DFT results

atomic hydrogen on bromine-terminated silicon (100) (2×1) with one bromine per dimer atom, at an adsorbate coverage of 0.85 per square nanometre | HSE06-D3//r2SCAN+rVV10 (remark: not checked against measurements; a bond of the surface opens) | adsorption energy (negative if bound): -1.19 eV | adsorption energy (against half a free H2 molecule): 1.08 eV
Si2H6 on O-precovered Mo(110) (8.0 O/nm²), surface cell area 1.12 nm² | optB88-vdW//rev-vdW-DF2 (remark: the same calculation in rev-vdW-DF2 missed its lab check on clean surfaces; the layer rearranges into a higher form than its reference, and a lower one may exist; an adsorbate has partly split; an adsorbed state may be short-lived; it may split as it lands) | adsorption energy (negative if bound): -1.91 eV
CoCp(CO)2 adsorbed on amorphous SiO2 with 4.1 Si-CH3 per nm², coverage 0.69 per nm², intact | RPBE-D3//r2SCAN+rVV10 (remark: not checked against measurements; one small patch, and a learned potential made the glass) | adsorption energy (negative if bound): -0.61 eV
cyclo-C(CH2CH3)(SiH3)CHCHCHCH adsorbed on the Ni/Si-terminated NiSi(111) surface | RPBE//rev-vdW-DF2 (remark: the same calculation in rev-vdW-DF2 missed its lab check; some starts fell apart, so it may be short-lived) | adsorption energy (negative if bound): -0.13 eV | formation energy (against CH4(g), SiH4(g) and H2(g)): 8.19 eV
H2S/hydroxylated anatase TiO2(001), terminal OH density 4.7 nm⁻², adsorbed without dissociation, 0.78/nm² | RPA@PBEsol//r2SCAN+rVV10 (remark: not checked against measurements; the real surface's reconstruction is left out) | adsorption energy (negative if bound): -0.34 eV
Y(MeCp)3 adsorbed on hydroxylated α-Al2O3(0001), with 15.3 bridging OH per nm², adsorbed without dissociation, 0.73/nm² | ωB97M-V//r2SCAN+rVV10 (remark: not checked against measurements) | adsorption energy (negative if bound): -1.06 eV
H2 adsorbed on a free monolayer of WSe2, coverage 0.66 per nm², intact | HSE06-D3//r2SCAN+rVV10 (remark: not checked against measurements) | adsorption energy (negative if bound): -0.07 eV
BCl3 on the bare p(2×2)-reconstructed Ge(100) surface with buckled dimers, adsorbed without dissociation, 0.78/nm² | RPA+rSE@PBEsol//r2SCAN+rVV10 (remark: not checked against measurements; partly dissociated, with a bond stretched by over 18%; at best metastable, as a reacted form is lower in r2SCAN+rVV10) | adsorption energy (negative if bound): -0.97 eV
AlMe2Cl on the (110) face of bare InP, adsorbed without dissociation, 0.68/nm² | ωB97M-V//r2SCAN+rVV10 (remark: the same calculation in r2SCAN+rVV10 missed its lab check; counts from the monomer, though the vapour can be largely dimers) | adsorption energy (negative if bound): -1.87 eV
NO on O-precovered Ir(111) (9.7 O/nm²), surface cell area 1.03 nm² | r2SCAN+rVV10//rev-vdW-DF2 (remark: the same calculation in rev-vdW-DF2 missed its lab check on clean surfaces; the layer rearranges into a higher form than its reference, and a lower one may exist; the search may have missed a lower arrangement of the layer) | adsorption energy (negative if bound): -1.50 eV | change in adsorption energy from the clean surface (positive if weaker): 0.76 eV
WCl6 adsorbed on bare Ru(0001), coverage 0.99 per nm², intact | r2SCAN+rVV10 (remark: this method missed its lab check; at best metastable, as a reacted form is lower in r2SCAN+rVV10) | adsorption energy (negative if bound): -4.00 eV
NH3 adsorbate on an ε-TaN(10-11) slab with N termination | RPBE//rev-vdW-DF2 (remark: the same calculation in rev-vdW-DF2 missed its lab check) | adsorption energy (negative if bound): -1.22 eV